Formula & System & Functional & Remark & Result \\
\hline
the aqueous cleavage of the Ti-N bond of Ti(NH2)3-NHTi(NH2)3 (a cluster model of a nitrogen-rich nitride of Ti) by H2O2 (keeping its O-O bond) & 3 further explicit waters, etchant at 1 mol/L, a path on which the metal first binds the new group & LC-ωPBE-D3(BJ)/SMD//B3LYP-D4 & this method missed its lab check; another path, with a much lower barrier, may be taken instead; the metal has fewer neighbors than in many solids, so may react far more easily than its film; the metal may hold too few waters; ωB97M-V's barriers on metals are below measured ones; forms with a further bridge, which can be much lower, were left out & overall free-energy barrier ΔG‡ (25 °C, largest climb from the reactants or any earlier minimum) 45.8 kJ mol⁻¹; decadic logarithm of the Eyring–Polanyi rate per bond in s⁻¹ at 25 °C with etchant at 1 mol dm⁻³ 4.8 \\
wet-etch step in which aqueous HF2⁻ and NH4⁺ together break the In-O bond of the In2O3 model In(OH)2(H2O)-OIn(OH)2(H2O) & pathway with the new ligand coordinating to the metal first, 3 additional explicit waters, preformed etchant complex at 1 mol/L & PBE0-D3(BJ)/SMD//B3LYP-D4 & this method missed its lab check; rough, as its top isn't a saddle; the metal has fewer neighbors than in many solids, so may react far more easily than its film; the metal may hold too few waters; ωB97M-V's barriers on metals are below measured ones; forms with a further bridge, which can be much lower, were left out & overall free-energy barrier ΔG‡ (25 °C, largest climb from the reactants or any earlier minimum) 34.3 kJ mol⁻¹; log10 of the per-bond transition state theory rate in s⁻¹ at 25 °C with 1 M preformed etchant complex 6.8 \\
water-induced Si–O bond scission in aqueous Si(OSiH3)2F-OSiH3 (a molecular model of SiO2) & extra explicit H2O: 3, medium: pure water, mechanism: associative & ωB97M-V/SMD//B3LYP-D4 & this method missed its lab check & overall free-energy barrier ΔG‡ (25 °C, largest climb from the reactants or any earlier minimum) 63.9 kJ mol⁻¹; base-10 logarithm of the per-bond Eyring rate (s⁻¹) in neat water at 25 °C 1.6 \\
Si(CH3)3-OSi(OH)3 (a model compound for silanized oxides or low-k films) undergoing Si–O cleavage by NH2O⁻ in aqueous medium & microsolvated by 3 extra waters, 1 mol/L etchant, associative route & PBE0-D3(BJ)/SMD//B3LYP-D4 & this method missed its lab check & overall free-energy barrier ΔG‡ (25 °C, largest climb from the reactants or any earlier minimum) 102.3 kJ mol⁻¹; decadic logarithm of the Eyring–Polanyi rate per bond in s⁻¹ at 25 °C with etchant at 1 mol dm⁻³ -5.1 \\
aqueous cleavage of the Si-H bond of Si(OSiH3)3-H (a cluster model of silicon's native oxide) by HO2⁻ (keeping its O-O bond) & microsolvated by 3 extra waters, 1 mol/L etchant, associative route & r²SCAN-D4/SMD//B3LYP-D4 & this method missed its lab check & overall free-energy barrier ΔG‡ (25 °C, largest climb from the reactants or any earlier minimum) 36.1 kJ mol⁻¹; decadic logarithm of the Eyring–Polanyi rate per bond in s⁻¹ at 25 °C with etchant at 1 mol dm⁻³ 6.5 \\
the aqueous cleavage of the Si-O bond of Si(OSiH3)F2-OSiH3 (a cluster model of SiO2) by F⁻ with NH4⁺ & 3 further explicit waters, etchant at 1 mol/L, its parts already together, associative path & ωB97M-V/C-PCM//B3LYP-D4 & this method missed its lab check & overall free-energy barrier ΔG‡ (25 °C, largest climb from the reactants or any earlier minimum) 59.1 kJ mol⁻¹; log10 of the per-bond transition state theory rate in s⁻¹ at 25 °C with 1 M preformed etchant complex 2.4 \\
reaction of the HF2⁻ anion with B(OH)2–NHSiH3 (model compound for SiBN) that cleaves the B–N linkage in water & microsolvated by 3 extra waters, 1 mol/L etchant, associative route & DLPNO-CCSD(T)/CBS//B3LYP-D4 plus ωB97M-V/SMD solvation & this method missed its lab check & overall free-energy barrier ΔG‡ (25 °C, largest climb from the reactants or any earlier minimum) 72.9 kJ mol⁻¹; decadic logarithm of the Eyring–Polanyi rate per bond in s⁻¹ at 25 °C with etchant at 1 mol dm⁻³ 0.0 \\
HF-mediated Si–N bond breaking with H3O⁺ participation in the Si(NH2)3-NH2 cluster model of SiN_x in aqueous media & reactants plus 3 explicit H2O, preformed etchant complex conc. 1 M, associative mechanism & DLPNO-CCSD(T)/CBS//B3LYP-D4 plus ωB97M-V/SMD solvation & this method missed its lab check; ωB97M-V's Si-N barriers are far below those from measured etch rates & overall free-energy barrier ΔG‡ (25 °C, largest climb from the reactants or any earlier minimum) 30.3 kJ mol⁻¹; log10 of the per-bond transition state theory rate in s⁻¹ at 25 °C with 1 M preformed etchant complex 7.5 \\
the aqueous cleavage of the Si-F bond of Si(OH)3-F by water (helped by NH4⁺) & 3 further explicit waters, etchant at 1 mol/L, an alternative to the lowest path found, associative path & DLPNO-CCSD(T)/CBS//B3LYP-D4 plus ωB97M-V/SMD solvation & this method missed its lab check & overall free-energy barrier ΔG‡ (25 °C, largest climb from the reactants or any earlier minimum) 97.5 kJ mol⁻¹ \\
splitting of the germanium model compound Ge(GeH3)(OH)2-GeH3 at the Ge-Ge bond by the NH2O⁻ anion in water & microsolvated by 3 extra waters, 1 mol/L etchant, associative route & LC-ωPBE-D3(BJ)/SMD//B3LYP-D4 & this method missed its lab check; ωB97M-V's barriers for Ge and SiGe are far above those from measured etch rates & overall free-energy barrier ΔG‡ (25 °C, largest climb from the reactants or any earlier minimum) 82.1 kJ mol⁻¹; decadic logarithm of the Eyring–Polanyi rate per bond in s⁻¹ at 25 °C with etchant at 1 mol dm⁻³ -1.6 \\
Ge-Si bond breaking by F⁻(aq) in SiGe modeled as a GeH(OH)2-SiH3 cluster & microsolvated by 3 extra waters, 1 mol/L etchant, associative route & DLPNO-CCSD(T)/CBS//B3LYP-D4 plus ωB97M-V/SMD solvation & this method missed its lab check; ωB97M-V's barriers for Ge and SiGe are far above those from measured etch rates & overall free-energy barrier ΔG‡ (25 °C, largest climb from the reactants or any earlier minimum) 143.1 kJ mol⁻¹; decadic logarithm of the Eyring–Polanyi rate per bond in s⁻¹ at 25 °C with etchant at 1 mol dm⁻³ -12.3 \\
oxidation of the Si-Si bond in the silicon cluster model Si(SiH3)2F-SiH3 by H2O2 in aqueous solution & multistep oxidation in 1 M etchant with 3 extra explicit solvent waters & PBE0-D3(BJ)/SMD//B3LYP-D4 & this method missed its lab check & overall free-energy barrier ΔG‡ (25 °C, largest climb from the reactants or any earlier minimum) 64.4 kJ mol⁻¹; decadic logarithm of the Eyring–Polanyi rate per bond in s⁻¹ at 25 °C with etchant at 1 mol dm⁻³ 1.5 \\
aqueous oxidation of the Si-Si bond of SiH2(OH)-SiH2PH2 (a cluster model of phosphorus-doped silicon) by H2O2 & 3 extra explicit H2O, [etchant] = 1 M, multistep oxidation, not the lowest path found & ωB97M-V/C-PCM//B3LYP-D4 & this method missed its lab check & overall free-energy barrier ΔG‡ (25 °C, largest climb from the reactants or any earlier minimum) 104.7 kJ mol⁻¹ \\
reaction of the HF2⁻ anion with Si(GeH3)F2–GeH3 (model compound for SiGe) that cleaves the Si–Ge linkage in water & microsolvated by 3 extra waters, 1 mol/L etchant, associative route & ωB97M-V/SMD//B3LYP-D4 & this method missed its lab check; B3LYP-D4 and ωB97M-V disagree, so the saddle may be misplaced; ωB97M-V's barriers for Ge and SiGe are far above those from measured etch rates & overall free-energy barrier ΔG‡ (25 °C, largest climb from the reactants or any earlier minimum) 32.7 kJ mol⁻¹; decadic logarithm of the Eyring–Polanyi rate per bond in s⁻¹ at 25 °C with etchant at 1 mol dm⁻³ 7.1; log_10 of the per-bond second-order Eyring rate constant (M⁻¹ s⁻¹) at 25 °C in the dilute limit 7.1 \\
the aqueous cleavage of the Ga-N bond of Ga(OH)2(H2O)-NHGa(OH)2(H2O) (a cluster model of GaN) by HF2⁻ & 3 further explicit waters, etchant at 1 mol/L, an alternative to the lowest path found, a path on which the metal first binds the new group & r²SCAN-D4/SMD//B3LYP-D4 & this method missed its lab check; the metal has fewer neighbors than in many solids, so may react far more easily than its film; the metal may hold too few waters; ωB97M-V's barriers on metals are below measured ones; forms with a further bridge, which can be much lower, were left out & overall free-energy barrier ΔG‡ (25 °C, largest climb from the reactants or any earlier minimum) 61.5 kJ mol⁻¹ \\
silicon nitride wet-etch step in which two HF molecules cleave the Si-N bond of the model cluster Si(NH2)3-NH2 in water & extra explicit H2O: 3, etchant: 1 mol/L, preassociated, mechanism: associative, path: alternative to lowest found & DLPNO-CCSD(T)/CBS//B3LYP-D4 plus ωB97M-V/SMD solvation & this method missed its lab check; ωB97M-V's Si-N barriers are far below those from measured etch rates & overall free-energy barrier ΔG‡ (25 °C, largest climb from the reactants or any earlier minimum) 44.1 kJ mol⁻¹ \\
reaction of the HF2⁻ anion with SiH(GeH3)(OH)–GeH3 (model compound for SiGe) that cleaves the Si–Ge linkage in water & associative alternative to the lowest reaction path identified, at 1 M etchant with 3 more explicit waters & LC-ωPBE-D3(BJ)/SMD//B3LYP-D4 & this method missed its lab check; ωB97M-V's barriers for Ge and SiGe are far above those from measured etch rates & overall free-energy barrier ΔG‡ (25 °C, largest climb from the reactants or any earlier minimum) 88.1 kJ mol⁻¹ \\
aqueous cleavage of the Si-Si bond of Si(SiH3)(PH2)(OH)-SiH3 (a cluster model of silicon with phosphorus) by HF & microsolvated by 3 extra waters, 1 mol/L etchant, associative route & PBE0-D3(BJ)/SMD//B3LYP-D4 & this method missed its lab check & overall free-energy barrier ΔG‡ (25 °C, largest climb from the reactants or any earlier minimum) 94.2 kJ mol⁻¹; decadic logarithm of the Eyring–Polanyi rate per bond in s⁻¹ at 25 °C with etchant at 1 mol dm⁻³ -3.7 \\
aqueous cleavage of the Si-O bond of Si(OH)F2-OH by OH⁻ & microsolvated by 3 extra waters, 1 mol/L etchant, associative route & r²SCAN-D4/SMD//B3LYP-D4 & this method missed its lab check & overall free-energy barrier ΔG‡ (25 °C, largest climb from the reactants or any earlier minimum) 62.1 kJ mol⁻¹; decadic logarithm of the Eyring–Polanyi rate per bond in s⁻¹ at 25 °C with etchant at 1 mol dm⁻³ 1.9 \\
the aqueous cleavage of the Si-O bond of Si(OH)3-OSi(OH)3 (a cluster model of SiO2) by water (helped by ethylenediamine) & 3 further explicit waters, etchant at 1 mol/L, associative path & PBE0-D3(BJ)/SMD//B3LYP-D4 & this method missed its lab check & overall free-energy barrier ΔG‡ (25 °C, largest climb from the reactants or any earlier minimum) 52.9 kJ mol⁻¹; decadic logarithm of the Eyring–Polanyi rate per bond in s⁻¹ at 25 °C with etchant at 1 mol dm⁻³ 3.5 \\
aqueous oxidation of the Si-H bond of Si(SiH3)3-H (a cluster model of silicon) by H2O2 with HCl & 3 more explicit waters, c(etchant) = 1 mol/L, etchant preassembled, oxidation in one step & LC-ωPBE-D3(BJ)/SMD//B3LYP-D4 & this method missed its lab check & overall free-energy barrier ΔG‡ (25 °C, largest climb from the reactants or any earlier minimum) 159.7 kJ mol⁻¹; log10 of the per-bond transition state theory rate in s⁻¹ at 25 °C with 1 M preformed etchant complex -15.2 \\
HF-mediated Si–N bond scission in the SiCN model cluster Si(CH3)3-NHSiH3 in water & microsolvated by 3 extra waters, 1 mol/L etchant, associative route & LC-ωPBE-D3(BJ)/SMD//B3LYP-D4 & this method missed its lab check; ωB97M-V's Si-N barriers are far below those from measured etch rates & overall free-energy barrier ΔG‡ (25 °C, largest climb from the reactants or any earlier minimum) 39.9 kJ mol⁻¹; decadic logarithm of the Eyring–Polanyi rate per bond in s⁻¹ at 25 °C with etchant at 1 mol dm⁻³ 5.8 \\
HF-induced splitting of the Si–N bond in a water-solvated silicon nitride cluster (Si(NHSiH3)(NH2)2-NHSiH3) & microsolvated by 3 extra waters, 1 mol/L etchant, associative route & ωB97M-V/SMD//B3LYP-D4 & this method missed its lab check; probably overstates the barrier, as another protonated group would leave first; ωB97M-V's Si-N barriers are far below those from measured etch rates & overall free-energy barrier ΔG‡ (25 °C, largest climb from the reactants or any earlier minimum) 66.9 kJ mol⁻¹; decadic logarithm of the Eyring–Polanyi rate per bond in s⁻¹ at 25 °C with etchant at 1 mol dm⁻³ 1.1; log_10 of the per-bond second-order Eyring rate constant (M⁻¹ s⁻¹) at 25 °C in the dilute limit 9.3 \\
aqueous hydrolysis of the germanium model compound Ge(GeH3)2(OH)-GeH3 at the Ge-Ge bond & pure water, 3 explicit water molecules added, direct adduct-free alternative to the lowest pathway identified & ωB97M-V/C-PCM//B3LYP-D4 & this method missed its lab check; the vibrations don't confirm a saddle; ωB97M-V's barriers for Ge and SiGe are far above those from measured etch rates & overall free-energy barrier ΔG‡ (25 °C, largest climb from the reactants or any earlier minimum) 159.0 kJ mol⁻¹ \\